DFT results

r²SCAN+rVV10 gives SiMe2(NMe2)2 adsorbed on bare α-Al2O3(0001) (coverage 0.73 per nm², intact) (remark: at best metastable, as a reacted form is lower in r2SCAN+rVV10) a shortest N_ads–Al_surf bond distance of 2.03 angstrom, a largest change in Si-N bond length on adsorption of 0.143 angstrom, a largest change in C-N bond length on adsorption of 0.057 angstrom and a largest change in Si-C bond length on adsorption of -0.024 angstrom.

rev-vdW-DF2 predicts that N(CH3)3 adspecies on the Al termination of Al3Ti(110) has a smallest bond length between N of the adsorbate and Al of the surface of 2.19 angstrom and a C–N bond length in the adsorbate of 1.48 angstrom.

rev-vdW-DF2 predicts that CH3C(CH2)NH2 adsorbed on Al/Ni-terminated NiAl(110) has a smallest bond length between N of the adsorbate and Al of the surface of 2.20 angstrom, a r_max(C–C), adsorbate-internal bonds of 1.49 angstrom and a C–N bond length in the adsorbate of 1.44 angstrom.

rev-vdW-DF2 gives Ti(N(CH3)2)3Cp adsorbed on Al-terminated γ-TiAl(110) a smallest bond length between N of the adsorbate and Al of the surface of 2.11 angstrom, a longest titanium-nitrogen bond length in the adsorbate of 2.22 angstrom, a longest carbon-nitrogen bond length in the adsorbate of 1.49 angstrom, a longest titanium-carbon bond length in the adsorbate of 2.41 angstrom and a r_max(C–C), adsorbate-internal bonds of 1.42 angstrom.

rev-vdW-DF2 gives atomic N adsorbed on Al-terminated RuAl(100) a smallest bond length between N of the adsorbate and Al of the surface of 2.04 angstrom and a smallest bond length between N of the adsorbate and Ru of the surface of 2.33 angstrom.

r²SCAN+rVV10 predicts that N2 adsorbed at the bare (10-10) facet of AlN (coverage 1.08 per nm², intact) has a shortest N_ads–Al_surf bond distance of 2.13 angstrom and a largest-magnitude change in N-N bond length on adsorption (signed) of 0.001 angstrom.

rev-vdW-DF2 gives CH3N on the mixed aluminum/cobalt-terminated CoAl (110) surface a smallest bond length between N of the adsorbate and Al of the surface of 1.86 angstrom, a smallest bond length between N of the adsorbate and Co of the surface of 1.92 angstrom, a C–H bond length in the adsorbate of 1.10 angstrom and a C–N bond length in the adsorbate of 1.46 angstrom.

rev-vdW-DF2 predicts that (CH3)3CNH adspecies on the Al termination of Al3Ta(110) has a smallest bond length between N of the adsorbate and Al of the surface of 2.01 angstrom, a r_max(C–C), adsorbate-internal bonds of 1.53 angstrom and a C–N bond length in the adsorbate of 1.51 angstrom.